First-principles data

We ran r2SCAN (VASP) on O* on the Re monolayer of Re/Ru/Pt(111) and found that its O adsorption energy at 1/4 ML is -3.69 eV and its O adsorption energy from 1/4 to 1/2 ML is -3.64 eV. When O/Pt/Cu/Pt(111) at -0.5% strain is calculated with PET-MAD (a learned potential), the O adsorption energy at 1/4 ML is -1.88 eV, the O adsorption energy from 1/4 to 1/2 ML is -1.06 eV, the O adsorption energy from 1/2 to 1 ML is 0.0589 eV and the upright O vibration at 1/4 ML is 458 cm⁻¹. When chemisorbed O on 1 ML Zn/Co(0001) is calculated with PET-MAD (a learned potential), the O adsorption energy at 1/4 ML is -2.25 eV, the O adsorption energy from 1/4 to 1/2 ML is -1.13 eV, the O adsorption energy from 1/2 to 1 ML is 1.19 eV and the upright O vibration at 1/4 ML is 429 cm⁻¹. We ran r2SCAN (our DFT code) on chemisorbed O on 1 ML W/Mo(110) and found that its O adsorption energy at 1/4 ML is -4.29 eV, its change in work function at 1/4 ML is 0.01 eV and its upright O vibration at 1/4 ML is 518 cm⁻¹. We ran the mean of r2SCAN and BEEF-vdW on oxygen on a monolayer of Ru on Ir(111) at +8% strain and found that its O adsorption energy at 1/4 ML is -3.40 eV, its O adsorption energy from 1/4 to 1/2 ML is -2.62 eV, its change in work function at 1/4 ML is 0.26 eV, its upright O vibration at 1/4 ML is 396 cm⁻¹ and its energy of swapping the top two layers under oxygen is 0.17 eV/atom. We ran r2SCAN (VASP, free layers: 2, k points: 12, layers: 4, spin orbit: False) on oxygen on a monolayer of Ir on Co on Ir(111) at -3.8% strain and found that its O adsorption energy at 1/4 ML is -3.21 eV, its O adsorption energy from 1/4 to 1/2 ML is -0.633 eV, its change in work function at 1/4 ML is 0.09 eV and its upright O vibration at 1/4 ML is 572 cm⁻¹. When atomic oxygen on the Pt(111) surface is calculated with PET-MAD (a learned potential), the O adsorption energy at 1/4 ML is -2.10 eV, the O adsorption energy from 1/4 to 1/2 ML is -1.42 eV, the O adsorption energy from 1/2 to 1 ML is -0.262 eV and the upright O vibration at 1/4 ML is 453 cm⁻¹. When oxygen on +1.6%-strained Pd_ML/Os(0001) is calculated with PET-MAD (a learned potential), the O adsorption energy at 1/4 ML is -1.90 eV, the O adsorption energy from 1/4 to 1/2 ML is -1.26 eV, the O adsorption energy from 1/2 to 1 ML is -0.103 eV and the upright O vibration at 1/4 ML is 439 cm⁻¹. We ran r2SCAN (VASP) on oxygen on -1.5%-strained Fe_ML/Cu(111) and found that its O adsorption energy at 1/4 ML is -3.29 eV, its O adsorption energy from 1/4 to 1/2 ML is -2.43 eV, its O adsorption energy from 1/2 to 1 ML is -1.56 eV and its upright O vibration at 1/4 ML is 527 cm⁻¹. When oxygen on Fe(110) is calculated with the mean of r2SCAN and BEEF-vdW, the O adsorption energy at 1/4 ML is -3.41 eV, the O adsorption energy from 1/4 to 1/2 ML is -2.25 eV, the O adsorption energy from 1/2 to 1 ML is -1.33 eV, the change in work function at 1/4 ML is 0.50 eV, the upright O vibration at 1/4 ML is 477 cm⁻¹ and the energy of swapping the top two layers under oxygen is 0.00 eV/atom. We ran PET-MAD (a learned potential) on atomic oxygen on a +2.5% strained Rh(111) surface and found that its O adsorption energy at 1/4 ML is -3.14 eV, its O adsorption energy from 1/4 to 1/2 ML is -2.57 eV, its O adsorption energy from 1/2 to 1 ML is -1.68 eV and its upright O vibration at 1/4 ML is 485 cm⁻¹. We ran the mean of r2SCAN and BEEF-vdW on O adsorbed on monolayer Rh on Ru/Ag(111) under +1.6% strain and found that its O adsorption energy at 1/4 ML is -2.11 eV, its O adsorption energy from 1/4 to 1/2 ML is -1.94 eV, its O adsorption energy from 1/2 to 1 ML is -0.901 eV, its change in work function at 1/4 ML is 0.86 eV, its upright O vibration at 1/4 ML is 414 cm⁻¹ and its energy of swapping the top two layers under oxygen is 0.22 eV/atom.